Calculated properties

We ran r²SCAN ΔSCF on r²SCAN+rVV10 geometries on a Cl atom (bonded to W; one of 2 alike) of intact adsorbed WOCl4 on Ru(0001) slab with an ordered (2×2) overlayer of O adatoms in threefold hcp positions (¼ monolayer) (surface coverage 0.99 nm⁻²) (remark: not checked against measurements; at best metastable, as a reacted form is lower) and found that its ΔBE(Cl 2p3/2) vs. Cl bonded to W in WOCl4(g) (adsorbate-free surface work function Φ added) is -2.87 eV, its Cl 2p3/2 BE shift, initial-state part (adsorbate-free surface WF added, reference: Cl bonded to W in gas-phase WOCl4) is -0.89 eV and its electronic relaxation part of the work-function-corrected chlorine 2p3/2 XPS shift vs. Cl attached to W in WOCl4 vapour (Φ of the adsorbate-free surface added) is -1.98 eV.
When a Zn atom (neighbours O at 1.98, 2.00 and 2.05 Å; H at 1.62 Å; nearest metal Zn at 3.00 Å; 1.62 Å from the defect) at an O vacancy with one H 2.9 Å away (charge -1; as H on metal; the missing O was bonded to 1 Ga and 2 Zn; the metals nearest to the vacant site are Ga at 1.5 Å, Zn at 1.7 Å, Zn at 1.8 Å, Zn at 2.7 Å and Ga at 3.3 Å) in amorphous In-Ga-Zn oxide (In:Ga:Zn = 1:3:6) is calculated with r²SCAN (remark: not checked against measurements; a learned potential made the glass; metals trap two of the electrons, and in HSE06 such forms are almost never as stable as charge +1; without the cell's charged background, about 0.2 eV higher per unit of positive charge; with the core hole its sign may differ), the initial-state contribution to the Zn 1s binding energy shift from the average over Zn atoms in the defect-free film is 0.26 eV and the initial-state ΔBE(Zn 1s) vs. the same atom without the defect is -0.35 eV.
We ran HSE06 on Rh substituting for Al in α-alumina (charge +1, spin 1/2, about C1 symmetry, nucleus: Al with 6 O at 1.82 to 2.05 Å, 2.7 Å from the atom with the most spin) (remark: the isotropic part lacks core polarization) and found that its smallest-magnitude principal value of the ²⁷Al hyperfine tensor is 5.16 MHz, its intermediate-magnitude principal component of A(²⁷Al) is 5.18 MHz and its largest-magnitude principal component of A(²⁷Al) is 9.15 MHz.
When the dissociation of adsorbed SiHI into adsorbed SiI and H on the Si/Ti-terminated Ti5Si3(0001) surface is calculated with RPBE//rev-vdW-DF2 (remark: the program warned about an electronic state), the ETS − EIS, with the adsorbed reactant as initial state is 0.98 eV.
We ran r²SCAN + T-matrix on a vacancy on Be's site in wurtzite BeO (space group P63mc) (charge -2) (remark: not checked against measurements; the defect's scattering is probably a little low; a charged defect's resonance can depend on the cell's size; a lower structure may have been missed; this charge state may not be the stable one) and found that its first (lowest) phonon-scattering resonance frequency, from phase shifts, whether sharp or broad is 9.8 THz.
We ran dielectric-dependent range-separated hybrid r²SCAN on intralayer Fe interstitial in free-standing monolayer 1T-PtSe2 (remark: such values missed their lab check) and found that its (0/+) thermodynamic transition level above the valence band edge is 0.74 eV, its (0/+) thermodynamic transition level below the conduction band edge is 1.74 eV, its Fermi-level position of the +1/0 charge-state transition, with the vacuum level as zero is -5.70 eV, its (−/0) thermodynamic transition level above the valence band edge is 1.91 eV, its (−/0) thermodynamic transition level below the conduction band edge is 0.56 eV and its Fermi-level position of the 0/-1 charge-state transition, with the vacuum level as zero is -4.53 eV.
We ran r²SCAN on HSE06 geometries on the complex formed by Mg substituting for Si and O substituting for C in 4H-silicon carbide (4H polytype, charge +1, spin 1/2, on the hexagonal site of C and the quasi-cubic site of Si, about C1 symmetry, nucleus: Si with 4 C at 1.86 to 1.90 Å, 1.86 Å from the atom with the most spin) and found that its Voronoi atomic spin population ρ is 0.004 electrons.
We ran r²SCAN+rVV10 on rescaled rev-vdW-DF2 geometries on Br_Ni in NiAl(100) (Al-terminated, site depth 4.3 Å) (remark: the same calculation in rev-vdW-DF2 missed its lab check on pure metals; the clean slab may be magnetic; run without spin, though it may be magnetic) and found that its energy to replace nickel with bromine, using ferromagnetic solid nickel and gas-phase HBr minus ½ H2 as reservoirs is 5.35 eV.
When the reaction S-S + CH3OH → S-OCH3 + H-S of one molecule with one S-S bond in amorphous phase of GeS2 (at one 2.05 Å bond picked as typical, with the attacked S bonded to 1 S and 1 Ge, and the leaving S to 1 S and 1 Ge at an angle of 101° to the bond, at the transition state) is calculated with r²SCAN+rVV10 (remark: a learned potential made the glass; the highest of 2 saddles), the magnitude of the imaginary frequency with all other glass atoms fixed is 440 cm⁻¹, the internuclear distance r(S–S), attacked atom to leaving atom is 2.07 angstrom, the internuclear distance r between the attacked sulfur and the oxygen of the attacking molecule is 2.12 angstrom, the internuclear distance r from the transferred H to the O of the attacking molecule is 1.94 angstrom and the distance between the leaving-group sulfur and the transferring hydrogen is 1.40 angstrom.
When the reaction Ni(iPr-dad)2* → Ni(iPr-dad)* + iPr-dad* on Ni/Si-terminated NiSi(111) precovered with 7.8 Ni per nm² (1.54 nm² cell, iPr-dad: 1,4-diisopropyl-1,4-diazabutadiene) is calculated with r²SCAN+rVV10//rev-vdW-DF2 (remark: the same calculation in rev-vdW-DF2 missed its lab check on clean surfaces' barriers; DFT didn't follow the whole path), the ETS − EIS, with the adsorbed reactant as initial state is 1.19 eV and the transition-state level on the energy profile, with the gas-phase reactant as zero is -2.24 eV.
We ran DD-RSH-CAM on La substituting for C in Si2CN4 (silicon carbodiimide nitride) (space group Aea2) (remark: this method missed its lab check on levels) and found that its zero-phonon line (ZPL) for electron capture at q = 0 is 3.77 eV, its Franck–Condon relaxation energy on electron trapping by the 0 charge state is 1.76 eV, its PL band maximum ħω_max for radiative capture of a CBM electron in charge state 0 is 2.01 eV and its luminescence band width at 300 K for capture of an electron by the defect with charge 0 is 0.85 eV.
We ran r²SCAN-D4/SMD//B3LYP-D4 on neutral Hf–O bond hydrolysis in Hf(OH)3–OHf(OH)3 (HfO2 cluster model) in water (no explicit water beyond the model, etchant concentration 1 mol·L⁻¹, hydrolysis mechanism) (remark: this method missed its lab check; includes the metal's uptake of water; the metal may hold too few waters; forms with a further bridge, which can be much lower, were left out) and found that its Gibbs free energy of the reactant complex relative to the separated reactants at 25 °C is -19.3 kJ/mol, its ΔG‡ (Hf–O cleavage, 25 °C, vs. separated reactants) is 30.7 kJ/mol and its G(product complex) − G(separated reactants) at 25 °C is 27.8 kJ/mol.
We ran r²SCAN on the tetragonal (P42/nmc) phase of Hf0.5Zr0.5O2 doped with Sr on 6.25% of cation sites, with 3.12% of the O sites vacant for charge compensation (in-plane lattice fixed to the polar phase's (111) plane at 0% biaxial strain, most stable orientation of this phase, one Hf15Zr15Sr2O62 special quasirandom structure) (remark: the same calculation in r2SCAN+rVV10 missed its lab check; the tetragonal cell is distorted, and is tetragonal only on average) and found that its energy relative to the polar o-phase (Pca2_1) film is -13.9 meV per formula unit.
When aqueous [Hf(C9H6NO)(OH)3(H2O)] (distorted octahedral, singlet, ligand bound by 1 phenolic O and 1 ring N; ligand, in any protonation state: 8-hydroxyquinolinate) is calculated with B3LYP-D4/C-PCM with no outer waters, the bond distance d(O–H) for the H with the most positive atomic charge is 0.971 angstrom, the vibrational zero-point energy is 499.8 kJ/mol and the coordination number of the Hf center is 6.
We ran HSE06 on interstitial B in monoclinic hafnium oxide (space group P21/c) (atoms exchanged with reservoirs of the pure elements) (remark: a lower state may be missing; not checked against measurements) and found that its energy of formation for net charge -3 with the electron chemical potential at the VBM is 19.21 eV.
We ran r²SCAN molecular dynamics on the recoil ejection of N from the surface of copper (111) (clean starting surface, added nitrogen coverage 18.2 nm⁻²) (N knocked outward at 0° to the surface normal, no atom higher, 4 N-Cu bonds to the substrate, 0.66 nm² supercell at 0 K) (remark: this method missed its lab check on differences between elements' cohesive energies; may be off, as the trajectory didn't conserve energy well) and found that its threshold recoil energy is 6.19 eV and its threshold recoil energy / frozen-atom removal energy is 1.11.
We ran G₀W₀@r²SCAN + r²SCAN+rVV10 relaxation energies on Rh substituting for Mo in 2H-molybdenum ditelluride (space group P63/mmc) (remark: less sure for a partly filled d or f shell; not converged with the cell's size; not checked against measurements) and found that its (0/+) thermodynamic transition level above the valence band edge is 0.38 eV.
We ran RPBE + harmonic transition-state theory on rescaled rev-vdW-DF2 geometries and vibrations on O out-diffusion at Si-terminated NbSi2(10-12) (absorbed O (up to 2.15 Å deep) to adsorbed, each in its lowest-energy site, 1.0 atoms/nm²) (remark: not checked against measurements; the saddle leads to a state with a displaced host atom) and found that its log₁₀ rate constant (s⁻¹) at 200 °C is 12.3, its log₁₀ rate constant (s⁻¹) at 300 °C is 12.3 and its log₁₀ rate constant (s⁻¹) at 400 °C is 12.4.
When the reactant complex of the gas-phase abstraction Pt(CH3)2(cod) + O → Pt(CH2)(CH3)(cod) + OH (triplet; cod: 1,5-cyclooctadiene) is calculated with PW6B95-D3(BJ)//ωB97X-D3(BJ) (remark: not checked against measurements), the H_rel (298 K, separated reactants as zero) is -76.0 kJ/mol.
We ran RPBE//r²SCAN+rVV10 on the removal of one surface atom as Ru(g) on RuAl(110) surface carrying 12.0 adsorbed chlorine atoms per nm², with no adsorbates beforehand (1.00 nm^2 surface supercell) (remark: not checked against measurements; a rebuilt layer, which a real surface needn't reach; an upper bound; r2SCAN+rVV10's magnetism here may be an artefact) and found that its E_rem, lowest value among the sites found, any ligands sourced from the surface is 6.85 eV.
When wz-GaN:Ca,Si with 16.7% Ca and 16.7% Si as percentages of all cation sites ((0001) film, equibiaxial strain 0%, one SQS realization (Ga32Ca8Si8N48), single polarization domain) is calculated with r²SCAN+rVV10 (remark: this method missed its lab check), the d33,eff of a clamped film along the film normal is 2.56 pm/V.
When the second transition state in the aqueous cleavage of the Si-H bond of Si(SiH3)F2-H (a cluster model of silicon) by HF2⁻ with NH4⁺ (3 further explicit waters, etchant at 1 mol/L, its parts already together, associative path; at this point: Si-F forms and H transfer) is calculated with B3LYP-D4/C-PCM, the Si–H(leaving group) distance is 1.483 angstrom, the magnitude of the imaginary frequency ν‡ is 154 cm⁻¹, the forming Si–F bond distance is 2.216 angstrom and the angle θ between the incipient bond and the bond to the leaving group (LG) is 80 °.
We ran DD-PBE0 on HSE06 geometries on S on O's site next to interstitial Cu in α-quartz SiO2 (space group P3221) (charge 0, spin 1/2, about C1 symmetry, nucleus: O with 2 Si at 1.62 Å, 3.21 Å from the atom with the most spin) (remark: this charge is never the stable one) and found that its ¹⁷O isotropic hyperfine coupling constant is -7.28 MHz, its electron–nuclear dipolar coupling constant T for ¹⁷O (A∥ = A_iso + 2T) is -0.68 MHz, its electric quadrupole interaction constant eQV_zz/h of O-17 is -5.23 MHz and its Voronoi atomic spin population ρ is 0.010 electrons.
We ran harmonic transition-state theory on rev-vdW-DF2 on the step MoI4* + SiCl3* → MoI3* + SiCl3I* on the Mo/Si-terminated (110) facet of tetragonal MoSi2 (remark: this method missed its lab check on barriers) and found that its base-10 logarithm of the per-site forward rate constant in s⁻¹ at 200 °C and unit coverages is 3.7, its base-10 logarithm of the per-site forward rate constant in s⁻¹ at 300 °C and unit coverages is 5.3, its base-10 logarithm of the per-site forward rate constant in s⁻¹ at 400 °C and unit coverages is 6.4 and its log₁₀(k_−1/s⁻¹), reverse step, per site with θ = 1 for each reacting adsorbate, T = 300 °C is 11.5.